When the reaction Rh(acac)(cod)* + O* → Rh(cyclo[CCH2CH2CHCHCH2CH2CH])(acac)* + OH* on Rh(211) precovered with 7.9 O per nm² (1.78 nm² cell, acac: acetylacetonate, cod: 1,5-cyclooctadiene) is calculated with rev-vdW-DF2 (remark: this method missed its lab check on clean surfaces' barriers; the surface itself rearranges; the layer rearranges into a higher form than its reference, and a lower one may exist; the barrier may be too high, as the path starts above the reactants' lowest state), the energy barrier measured from the isolated adsorbed reactants is 2.07 eV.

We ran RPBE//rev-vdW-DF2 on the reaction Ru(CH2CHCHCH2)(PhEt)* + O* → Ru(cyclo[C(CHCH3)CHCHCHCHCH])(CH2CHCHCH2)* + OH* on Ru(0001) precovered with 5.0 O per nm² (1.59 nm² cell, PhEt: ethylbenzene) (remark: a pose with a barely broken bond is lower; an adsorbed state may be short-lived) and found that its energy barrier measured from the isolated adsorbed reactants is 0.97 eV.

We ran r²SCAN+rVV10//rev-vdW-DF2 on the reaction Ir(MeCp)(cod)* + O* → Ir(cyclo[CCH2CH2CHCHCH2CH2CH])(MeCp)* + OH* on Ir(100) (cod: 1,5-cyclooctadiene) (remark: the same calculation in rev-vdW-DF2 missed its lab check; a lower path, on which other bonds change too, may exist) and found that its energy barrier measured from the isolated adsorbed reactants is 0.68 eV.

When the reaction Hf(CH3O)(MeCp)2(NH)* + H* → Hf(MeCp)2(NH)* + CH3OH* on Hf/N-terminated HfN(100) is calculated with optB88-vdW//rev-vdW-DF2 (remark: the same calculation in rev-vdW-DF2 missed its lab check; a much lower path may exist; only an estimate, as no saddle converged), the energy barrier measured from the isolated adsorbed reactants is 3.14 eV.

When the reaction Pt(CH2CHCH2)2* + O* → Pt(CH2CHCH2)(CH2CCH2)* + OH* on Pt(111) is calculated with r²SCAN+rVV10//rev-vdW-DF2 (remark: the same calculation in rev-vdW-DF2 missed its lab check), the energy barrier measured from the isolated adsorbed reactants is 1.37 eV.

When HCOOH* + I* → HCOO* + HI* on Mo(110) (5.3 I/nm² precoverage) (A = 1.12 nm²) is calculated with rev-vdW-DF2 (remark: this method missed its lab check on clean surfaces' barriers; the layer rearranges into a higher form than its reference, and a lower one may exist), the energy barrier measured from the isolated adsorbed reactants is 1.42 eV, the activation energy of the reverse reaction from the separately adsorbed products is 0.72 eV and the TS energy shift, covered minus clean surface, gas-referenced is 1.86 eV.